{"compound": "reaction MoH2Cp2* → MoH2(cyclo[CCHCHCHCH])(Cp)* + H* on Mo(110) precovered with 11.4 H per nm²", "system": "cell cross-section 1.75 nm^2", "method": "harmonic transition-state theory on rev-vdW-DF2", "remark": "this method missed its lab check on clean surfaces' barriers; the barrier may be far too high, as the path may not begin at the reactant's lowest pose; may be too fast, as any rise to the separated fragments isn't counted", "log10 of the reaction probability per collision from the gas (300 °C, if the layer doesn't block it)": 0.0}